Simulation summary

formula  space group  functional  remark  electron band mass [m0]
orthorhombic ordered In<sub>2</sub>S<sub>2</sub>Te<sub>0.5</sub>Se<sub>0.5</sub>  Imm2  DFT (r2SCAN)  -  0.26
IrAlS  Pmn21  SOGGA  -  0.60
tetragonal AgBSe<sub>2</sub>  I-42d  TASK  -  0.24
orthorhombic LaYSe<sub>3</sub>  Fdd2  rVV10  -  0.52
trigonal CsCdSbCl<sub>6</sub>  P312  DFT (r2SCAN)  doubtful  1.34
tetragonal ordered In<sub>0.2</sub>Al<sub>0.8</sub>P  I-4m2  r²SCAN+D3(BJ)  doubtful  0.38
ZrSn2S6  R-3  optB88-vdW  -  0.52
monoclinic ordered CdGeP<sub>0.5</sub>As<sub>1.5</sub>  C2  AK13  -  0.08
monoclinic HgPb<sub>2</sub>ICl<sub>3</sub>  Cm  vdW-DF2  -  0.34
rhombohedral ordered AlP<sub>0.2</sub>As<sub>0.6</sub>Sb<sub>0.2</sub>  R3m  DFT (PBEsol)  -  0.33
ScInSe2  P63/mmc  DFT (r2SCAN)  -  0.39
tetragonal ordered In<sub>0.2</sub>Ga<sub>0.4</sub>Al<sub>0.4</sub>As  I-4m2  DFT (PBEsol)  -  0.05
tetragonal Li4OBrI  I4mm  DFT (r2SCAN)  doubtful  0.46
monoclinic Li<sub>2</sub>ThGeS<sub>4</sub>  P2/m  revTPSS  -  0.75
monoclinic YGaSi<sub>2</sub>O<sub>7</sub>  C2  DFT (r2SCAN)  -  0.47
rhombohedral ordered K<sub>0.5</sub>Li<sub>0.5</sub>SnBr<sub>3</sub>  R3  DFT (LDA)  -  0.67
RbTaSe2  P-6m2  TASK  doubtful  0.33
triclinic ZnIn<sub>2</sub>S<sub>2</sub>TeSe  P1  SCAN+rVV10  -  0.16
hexagonal TiSi<sub>2</sub>C<sub>3</sub>  P6<sub>3</sub>mc  GLLB-SC  -  1.35
tetragonal AgCa<sub>2</sub>GaTe<sub>4</sub>  I-42m  DFT (r2SCAN)  -  0.22
LiTaIrAl  F-43m  HLE17  doubtful: the gap is so narrow that the bands may be inverted  0.25
tetragonal CsLiZnO<sub>2</sub>  I-4m2  DFT (PBEsol)  -  0.33
monoclinic ordered Mg<sub>0.5</sub>Cd<sub>0.25</sub>Zn<sub>0.25</sub>Se  Cm  BLYP+D3  -  0.15
BaSr4N2O2  C2/m  DFT (PBEsol)  -  0.31